VNbO4 (P2/c), (001) surface, 5.0 Å film by DFT-PBEsol → magnetic moment per atom 0.33 Bohr magnetons per atom
trigonal RuCoCu (P-3m1, No. 164) by hybrid DFT (HSE06) → magnetic moment per atom 1.07 Bohr magnetons per atom
trigonal Ti3IrCo2 (P-3m1, No. 164) by DFT-PBEsol → magnetic moment per atom 0.40 Bohr magnetons per atom
triclinic Hf4Mn2Fe3Co3 (P-1, No. 2) by HISS → magnetic moment per atom 1.22 Bohr magnetons per atom
orthorhombic Zr6FeCo5 (Cmmm, No. 65), (010) slab, 13.3-Å-thick slab by DFT-PBEsol → magnetic moment per atom 0.15 Bohr magnetons per atom
cubic Mo4CoGaS8 (F-43m, No. 216) by hybrid DFT (HSE06) → magnetic moment per atom 0.14 Bohr magnetons per atom
Fe2B (I4/mcm), (100) surface, 7.5 Å film by DFT (r2SCAN) → magnetic moment per atom 1.60 Bohr magnetons per atom
Mn2CoZn, (110) film, about 8 Å thick, with Hg for the outermost Zn by HSE12s → magnetic moment per atom 2.52 Bohr magnetons per atom
triclinic ordered Ba2VSe2.5S1.5 (P1, No. 1) by vdW-DF2 → magnetic moment per atom 0.14 Bohr magnetons per atom
MnCo4Ge6 (I-42m), (001) surface, 4.3 Å film by hybrid DFT (HSE06) → magnetic moment per atom 0.76 Bohr magnetons per atom
tetragonal LaCo2As2 (I4/mmm, No. 139), (101) slab, 3.7-Å-thick slab by optB86b-vdW → magnetic moment per atom 0.17 Bohr magnetons per atom
YHfSb, (100)-oriented film, thickness ≈ 8 Å, indices referred to the ordered cell, Gd substituted for the outermost Y by hybrid DFT (HSE06) → magnetic moment per atom 1.38 Bohr magnetons per atom
monoclinic MnFe2Ni3 (C2/m, No. 12), (100) slab, 7.4-Å-thick slab by DFT-PBEsol → magnetic moment per atom 1.48 Bohr magnetons per atom
rhombohedral IrRh2CoAl4 (R-3m, No. 166), (10-10) slab, 6.0-Å-thick slab by DFT (LDA) → magnetic moment per atom 0.02 Bohr magnetons per atom
hexagonal IrNi5 (P-62m, No. 189), (10-10) slab, 11.3-Å-thick slab by DFT (r2SCAN) → magnetic moment per atom 0.78 Bohr magnetons per atom
tetragonal MgMnGe (P4/nmm, No. 129), (100) slab, 9.6-Å-thick slab by DFT-PBEsol → magnetic moment per atom 0.73 Bohr magnetons per atom